Calculated properties

With HSEsol, we obtain for NaAgBrCl in #187 an atomic volume of 27.2 Å³ per atom. With r²SCAN, we obtain for W2CoBe2 in #71 a shear elastic modulus of 178 GPa and an elastic modulus of 437 GPa. With HSE, we obtain for ordered K1.25Na0.75O in #111 a theoretical electronic band gap of 3.18 eV. With r²SCAN+rVV10, we obtain for Tl2TiO3 in #62 a mass density of 7.50 g/cm³, a formation energy with respect to competing phases of -33 meV per atom and an E_coh per atom of 5.12 eV/atom. With r²SCAN, we obtain for BaRh2AsP in #129 a magnetic moment per atom of 0.00 Bohr magnetons per atom. Calculations on Ra(PF6)2 in P-3m1 with r²SCAN+rVV10 yield a heat of formation of -3.16 eV/atom. Calculations on CaSnSe2 in #123 with r²SCAN+rVV10 yield an atomic volume of 26.4 Å³ per atom. With r²SCAN+rVV10, we obtain for RbRu3O6 in #63 a heat of formation of -1.21 eV/atom. Calculations on Rb2CuF6 in I4/mmm with GGA-PBE yield a mass density of 3.52 g/cm³, a formation energy with respect to competing phases of -66 meV per atom and an E_coh per atom of 3.32 eV/atom. Calculations on Mn7O12 in #12 with r²SCAN+U yield a mass density of 4.40 g/cm³ and a formation energy with respect to competing phases of 74 meV per atom. With r²SCAN+U, we obtain for CaNiO3 in #62 (spin polarisation off) a heat of formation of -1.73 eV/atom. With r²SCAN+U, we obtain for Ac2NiMnO6 in Fm-3m a saturation magnetic polarisation Js of 0.48 T.